| Compound | Symmetry | Case | Functional | Remark | Result |
|---|---|---|---|---|---|
| InGa₇P₅As₃ | Pm | Sn replacing Ga (site 2 of 7), 1 in every 28 substituted | GGA-PBEsol | doubtful | substitution energy E_sub 1.34 eV |
| FeAl6 | Cmcm | As substituting for Fe, 1 in 4 | r²SCAN | - | density of states within about 0.4 eV of the Fermi energy 0.383 states/eV per atom |
| TlAlI₄ | P2₁/c | neutral Cu interstitial, calculated in a cell of 24 atoms | HSE | - | computed largest energy gap near the Fermi level 2.292 eV; computed HOMO-LUMO energy gap ΔEHL 0.707 eV; net spin magnetisation per cell 1 μB; largest atomic spin magnetic moment 0.124 μB |
| ZrTaW4 | P63mc | - | LDA (VWN) | - | density of states within about 0.4 eV of the Fermi energy 0.656 states/eV per atom |
| lead metastannate(100) surface | C2/m | film thickness 18.8 Å | revTPSS | - | valence band maximum below the vacuum level 6.38 eV |
| ZrTaAlC | P63mc | - | HSE | - | bulk elastic modulus 171 GPa |
| Sr₂Au₃Al₆ | P31m | Ca replacing Sr, 1 in every 6 substituted | PET-OMat-S (machine-learned potential) | - | substitution energy E_sub -0.07 eV |
| Cd4Ge4As7P | R3m | - | GGA-PBEsol | - | density of states within about 0.4 eV of the Fermi energy 0.270 states/eV per atom; excess enthalpy over a mechanical mixture of Cm CdGeP₂ and Cm CdGeAs₂ -9.708 meV atom⁻¹ |